Calculated properties

HfZnAl2 (space group P4/mmm), (212) surface by r2SCAN+rVV10 => surface energy 2.02 J/m²
(401)-oriented In2CuBa8 surface (space group No. 12) by r2SCAN+rVV10 => surface energy 0.48 J/m²
(110)-oriented V2MgO6 surface (space group No. 2) by r²SCAN => surface energy 0.50 J/m²
Hf2Zr2O (space group P4/mmm), (111) surface by r²SCAN => surface energy 1.88 J/m²
(10-2)-oriented RuLa2LiO6 surface (space group No. 14) by r²SCAN => surface energy 1.05 J/m²
CsErCdTe3 (space group Cmcm), (010) surface by r²SCAN => surface energy 0.19 J/m²
Cu2Ga2TeSe3 (space group C2), (101) surface by r²SCAN => surface energy 0.43 J/m²
monoclinic LaTaO4 (space group P21/c), (001) surface by r²SCAN => surface energy 1.01 J/m²